Computed values

compound; system; functional; remark; result
cleavage of the Si–Si bond in the Si cluster model SiF3-SiH2SiH3 by aqueous OH⁻; extra explicit waters: 3, etchant: 1 M, mechanism: associative; ωB97M-V/C-PCM//B3LYP-D4; "this method missed its lab check; no saddle was found, so a constrained structure stands in for it"; Gibbs free energy of the first transition state (Si-O bond formation) relative to the separated reactants at 25 °C 43.3 kJ/mol
reaction of the F⁻ anion with GeH2(SiH3)–SiH3 (model compound for SiGe) that cleaves the Ge–Si linkage in water; with 6 extra water molecules treated explicitly, 1 mol L⁻¹ etchant, direct pathway involving no adduct; PBE0-D3(BJ)/SMD//B3LYP-D4; "this method missed its lab check; no saddle was found, so a constrained structure stands in for it"; "G(TS1) − G(separated reactants) for Ge-F formation and Ge-Si cleavage at 25 °C 164.8 kJ/mol; Gibbs free energy change ΔG on going from the separated reactants to the second TS (Ge–O bond formation) at 25 °C 168.8 kJ/mol"
reaction of the F⁻ anion with SiF3–NHBH2 (model compound for SiBN) that cleaves the Si–N linkage in water; extra explicit waters: 3, etchant: 1 M, mechanism: associative; r2SCAN-D4/SMD//B3LYP-D4; "this method missed its lab check; no saddle was found, so a constrained structure stands in for it"; Gibbs free energy of the first transition state (Si-F bond formation) relative to the separated reactants at 25 °C 18.4 kJ/mol
the aqueous cleavage of the Nb-N bond of NbO(OH)2-NHNbO(OH)2 (a cluster model of the oxidised surface of a nitride of Nb) by H2O2 (keeping its O-O bond); 3 further explicit waters, etchant at 1 mol/L, a path on which the metal first binds the new group; PBE0-D3(BJ)/SMD//B3LYP-D4; "this method missed its lab check; in ωB97M-V/SMD it lies below a neighboring minimum, so is no barrier from that side; includes the metal's uptake of water; the metal may hold too few waters; forms with a further bridge, which can be much lower, were left out"; Gibbs free energy of the first transition state (Nb-O bond formation) relative to the separated reactants at 25 °C -46.1 kJ/mol
neutral aqueous hydrolysis of SiH(SiH3)2-H (a molecular model of silicon) at the Si–H bond; microsolvated by 6 additional waters, in pure water, associative channel; ωB97M-V/SMD//B3LYP-D4; "this method missed its lab check; in ωB97M-V/SMD it lies below a neighboring minimum, so is no barrier from that side"; ΔG‡(TS1) relative to separated reactants (Si–O formation + 2 H transfers, 25 °C) 106.2 kJ/mol
germanium-silicon bond oxidation by an aqueous etchant of H2O2 plus HCl in the GeH2(OH)-SiH3 cluster used to model SiGe; 3 additional explicit water molecules, 1 M preassociated etchant, stepwise oxidation; PBE0-D3(BJ)/SMD//B3LYP-D4; "this method missed its lab check; in ωB97M-V/SMD it lies below a neighboring minimum, so is no barrier from that side"; Gibbs free energy of the first transition state (Si-O bond formation and H transfer) relative to the separated reactants at 25 °C 58.7 kJ/mol
reaction of NbO(OH)2–ONbO(OH)2 (model compound for Nb2O5) with HF and the H3O⁺ ion that cleaves the Nb–O linkage in water; pathway with the new ligand coordinating to the metal first, 3 additional explicit waters, preformed etchant complex at 1 mol/L; ωB97M-V/C-PCM//B3LYP-D4; "this method missed its lab check; includes the metal's uptake of water; the metal may hold too few waters; forms with a further bridge, which can be much lower, were left out"; "Gibbs free energy of the first transition state (Nb-F bond formation and H transfer) relative to the separated reactants at 25 °C -54.0 kJ/mol; G(intermediate) − G(separated reactants) at 25 °C (bond intact, new non-aqua ligand on the metal) -119.9 kJ/mol; Gibbs energy of the Nb–O cleavage transition state (TS2) at 25 °C measured from the reactants at infinite separation -78.8 kJ/mol; G(product complex) − G(separated reactants) at 25 °C -119.0 kJ/mol"